crystal & functional & remark & result \\
\hline
glassy SiMgON (36.1 at.% Si, 5.9 at.% Mg, 18 at.% O and 40 at.% N) & r2SCAN+rVV10 & a learned potential made the glass & density 2.895 g/cm³; Young's modulus 190 GPa; mean coordination of the cations 4.10; mean bond length 1.783 Å; formation energy -1.60 eV/atom \\
amorphous Hf91La9 oxynitride with 38% N & r2SCAN+rVV10 & a learned potential made the glass & density 9.684 g/cm³; Young's modulus 158 GPa; mean coordination of the cations 6.09; mean bond length 2.174 Å; formation energy -2.95 eV/atom \\
glassy S-As-Te-Ge (23 at.% As, 23 at.% Te and 14 at.% Ge, balance S) & r2SCAN+rVV10 & a learned potential made the glass & density 3.928 g/cm³; Young's modulus 18.6 GPa; mean coordination 2.53; mean bond length 2.398 Å; formation energy -0.0913 eV/atom \\
amorphous Al61Si39 oxide & a learned potential & - & density 2.610 g/cm³; number density 77.68 atoms/nm³; mean coordination of the cations 4.231 \\